crystal & method & minimum bond length from adsorbed-species oxygen to surface copper [Å] & minimum bond length from adsorbed-species carbon to surface copper [Å] & maximum O-C bond length within the adsorbate [Å] & r$_{max}$(C–C), adsorbate-internal bonds [Å] & maximum C-F bond length within the adsorbate [Å] \\
\hline
CF2C(O)CHC(CF3)(O)O adsorbed on Cu(111) & rev-vdW-DF2 & 1.99 & 2.02 & 1.44 & 1.56 & 1.38 \\